Calculated properties

Cd5Se4Te [R3m, #160], -0.5% biaxial strain in the (11-20) plane
functional: GGA-PBEsol
elastic strain energy: 0.437 meV/atom
avg. in-plane stress (+ = tension): -0.362 GPa